{"formula": "wolframite-type NbScO4", "sg": "No. 13", "case": "calcium atom occupying a scandium lattice site, 1/4 substitution", "xc": "HSE06", "substitution energy E_sub [eV]": 4.7}
{"formula": "MgCdSe2", "sg": "P3m1", "case": "P substituting for Se (site 5 of 6), 1 in 24", "xc": "PET-OMat-S (machine-learned potential)", "substitution energy E_sub [eV]": 2.3}